Simulation summary

[r²SCAN] SrNi4O8 in R-3m: shear modulus = 51 GPa, Young's modulus = 132 GPa
[r²SCAN] PrEuPd4 in F-43m: shear modulus = 37 GPa, Young's modulus = 101 GPa
[r²SCAN+rVV10] SbBr3 in Pnma: shear modulus = 6 GPa, Young's modulus = 15 GPa
[r²SCAN+rVV10] La2Pb5 in Cmmm: shear modulus = 28 GPa, Young's modulus = 72 GPa
[r²SCAN+U] Fe2GaO2(BO3) in Pbam: shear modulus = 60 GPa, Young's modulus = 161 GPa
[r²SCAN+rVV10] BaPd3Cu2 in P6/mmm: shear modulus = 48 GPa, Young's modulus = 127 GPa
[r²SCAN] LuMoO4 in P2/c: shear modulus = 74 GPa, Young's modulus = 195 GPa
[r²SCAN+rVV10] AgCd2AlTe4 in I-42m: shear modulus = 15 GPa, Young's modulus = 41 GPa
[r²SCAN] Ca2Pd2Sn in Fdd2: shear modulus = 23 GPa, Young's modulus = 62 GPa
[r²SCAN+rVV10] Pd3Te4 in C2/m: shear modulus = 26 GPa, Young's modulus = 70 GPa
[r²SCAN+U] Ba7BiTi20O36 in P1: shear modulus = 86 GPa, Young's modulus = 214 GPa
[r²SCAN+rVV10] ordered MgTe0.75Se0.25 in P-4m2: shear modulus = 14 GPa, Young's modulus = 37 GPa
[r²SCAN] PrPd3Zn2 in P6/mmm: shear modulus = 53 GPa, Young's modulus = 139 GPa
[r²SCAN] Y7Au3 in P63mc: shear modulus = 18 GPa, Young's modulus = 50 GPa
[r²SCAN+rVV10] Cs2Ag2ZrTe4 in C222: shear modulus = 13 GPa, Young's modulus = 32 GPa
[GGA-PBEsol] U5O4S5 in I4/mmm: shear modulus = 49 GPa, Young's modulus = 127 GPa